Simulation summary

According to rev-vdW-DF2, AlH(CH3)2/Al-terminated RuAl(100) with an F precoverage of 13.0 nm⁻² (1.07 nm² cell) (remark: the surface itself rearranges) has a shortest adsorbate-to-substrate H–Al bond distance of 1.69 Å, a longest aluminum-carbon bond length in the adsorbate of 1.95 Å and an Al–H bond length in the adsorbate of 1.80 Å.